Calculated properties

r2SCAN+U predicts that Pu3F8 (plutonium fluoride) in Pm-3m has a mean interband ε2 from 800 to 2500 nm of 0.14.
r2SCAN predicts that TiMoGe4 (titanium molybdenum germanide) in C2/m has a mean interband ε2 from 800 to 2500 nm of 30.
r2SCAN predicts that NiIr3 intermetallic in Imm2 has a mean interband ε2 from 800 to 2500 nm of 73.
r2SCAN predicts that ZrTaMn2 in P4/mmm has a mean interband ε2 from 800 to 2500 nm of 18.
r2SCAN gives BaAg4Sb2 (barium silver antimonide) in P42/mnm a mean interband ε2 from 800 to 2500 nm of 13.
r2SCAN predicts that Zr8Co2Zn intermetallic in C2/m has a mean interband ε2 from 800 to 2500 nm of 45.
r2SCAN gives ScPtGa5 in P4/mmm a mean interband ε2 from 800 to 2500 nm of 28.
r2SCAN predicts that Ag2Au2Zn5 intermetallic in C2/m has a mean interband ε2 from 800 to 2500 nm of 49.
r2SCAN predicts that MgScSe2 (magnesium scandium selenide) in R-3m has a mean interband ε2 from 800 to 2500 nm of 3.8.
r2SCAN predicts that NaGe6As6 in C2/m has a mean interband ε2 from 800 to 2500 nm of 6.4.
r2SCAN gives Mg3NiRu2Sn3 intermetallic in P-62m a mean interband ε2 from 800 to 2500 nm of 36.
r2SCAN gives Mg2NiAu in P4/mmm a mean interband ε2 from 800 to 2500 nm of 18.
r2SCAN predicts that ordered Zn7Ga0.5Al0.5 in P4/mmm has a mean interband ε2 from 800 to 2500 nm of 28.
r2SCAN gives Mn3Si4 (manganese silicide) in I4/mmm a mean interband ε2 from 800 to 2500 nm of 12.
r2SCAN gives YRuSi2 (yttrium ruthenium silicide) in P21/m a mean interband ε2 from 800 to 2500 nm of 21.
r2SCAN gives WP2 in Cmc21 a mean interband ε2 from 800 to 2500 nm of 10.
r2SCAN gives Rh5IrPt4 intermetallic in P4/mmm a mean interband ε2 from 800 to 2500 nm of 79.
r2SCAN gives ordered Hf0.5Ti0.5Pd2 in C2/m a mean interband ε2 from 800 to 2500 nm of 22.
r2SCAN predicts that Sc3Cu4Sn2Si2 in Immm has a mean interband ε2 from 800 to 2500 nm of 21.
r2SCAN predicts that Ti2Ni3Al intermetallic in P4/mmm has a mean interband ε2 from 800 to 2500 nm of 30.
r2SCAN predicts that ZrPd15Sn4 intermetallic in P4/mmm has a mean interband ε2 from 800 to 2500 nm of 45.
r2SCAN predicts that Ti5RhPt2 intermetallic in P-4m2 has a mean interband ε2 from 800 to 2500 nm of 49.
r2SCAN predicts that PtB in I4/mmm has a mean interband ε2 from 800 to 2500 nm of 9.8.
r2SCAN gives Hf2Al3Ge2 (hafnium aluminum germanide) in C2/m a mean interband ε2 from 800 to 2500 nm of 35.